First-principles data

r2SCAN+rVV10 run on ZnEt2 adsorbed on β-Si3N4(0001) with 6.0 NH2 and 6.0 NH per nm², associative (non-dissociative) adsorption at 0.67 nm⁻² finished: shortest bond length between an Zn atom of the adsorbate and an N atom of the surface = 2.21 angstrom, largest Zn-C bond length change upon adsorption = 0.046 angstrom